Computed values

Ba4Ir3NbO12 in R-3m by DFT-r2SCAN → bulk modulus B 146 GPa